Computed values

Task: estimate the DFT-r2SCAN result for Sc3Ni2Ru [#123].
Answer: formation energy -0.5 eV per atom

Task: estimate the DFT-r2SCAN result for CoNi3 [P63/mmc].
Answer: unscreened plasma energy of free electrons 6.69 eV, least unscreened plasma energy over polarisations 6.55 eV, plasmonic quality −ε1/ε2 at 633 nm 0.60, sunlight absorbed by an opaque piece 27 %, daylight through a 10 nm film 16 % and width of hyperbolic range 0.00 eV

Task: estimate the r2SCAN with spin–orbit coupling result for C6H4O2N2 [P-1].
Answer: valence spin splitting 0.00 meV, valence spin splitting coefficient α 0.00 eV Å, conduction spin splitting 0.00 meV and conduction spin splitting coefficient α 0.00 eV Å

Task: estimate the DFT-r2SCAN result for Gd5Au2Sb [I4/mcm].
Answer: volume 27 Å³ per atom

Task: estimate the DFT-HSE06 result for Li10N3At [#187].
Answer: calculated band gap 2.4 eV

Q: What does r2SCAN+rVV10 give for Tl2SeCl6 [#225]?
A: The electron density of states mass is 1.4 m_e, the effective density of conduction states at 300 K is 4.1e+19 per cm³, the distance to the next conduction band is 1.02 eV, the hole mass is 3.0 m_e, the hole density of states mass is 10 m_e and the effective density of valence states at 300 K is 8e+20 per cm³.

Task: estimate the DFT-r2SCAN result for Sr2Pt4Si2As [#119].
Answer: states at Fermi level with spin-orbit coupling 0.32 per eV per atom

Task: estimate the DFT-HSE06 result for Na2Sc2VO6 [#12].
Answer: sizes of the largest moments within atomic spheres (V) 0.79 μB

Q: What does DFT-r2SCAN give for BaEuAg2S2F2 [#99]?
A: The net magnetic moment is 0.9 μB per atom.

Q: What does DFT-r2SCAN give for WPd2 [#139]?
A: The elastic constant (C11) is 421 GPa, the elastic constant (C12) is 107 GPa, the elastic constant (C13) is 165 GPa, the elastic constant (C33) is 330 GPa, the elastic constant (C44) is 112 GPa and the elastic constant (C66) is 47.2 GPa.

Task: estimate the r2SCAN+rVV10 result for Ba2EuCl7 [#14].
Answer: mean Bader charge (Ba) 1.63 e, mean Bader charge (Eu) 2.01 e and mean Bader charge (Cl) -0.75 e

Q: What does DFT-r2SCAN give for ZrTiCo [#11]?
A: The nearest neighbours (Ti–Co) is 2.35 Å and the nearest neighbours (Zr–Co) is 2.64 Å.